DFT results

Q: What does HSE06 on r2SCAN geometries give for an O atom (neighbours Zn at 1.96 Å (which has 4 O), Ga at 1.97 Å (4 O), Zn at 2.12 Å (3 O), In at 2.32 Å (4 O); 3.11 Å from the defect) at an O vacancy (charge +1; the missing O was bonded to 1 In and 3 Zn; nearest metals In at 1.9 Å, Zn at 2.3 Å, Zn at 2.3 Å, Zn at 2.5 Å and Ga at 3.8 Å) in low-density a-InGaZnO4 (ρ = 5.24 g/cm³) (remark: a learned potential made the glass; this form is never the stable one in HSE06)?
A: The net s spin on the atom (in its PAW sphere) is 0.014 electrons and the net p spin on the atom (in its PAW sphere) is 0.080 electrons.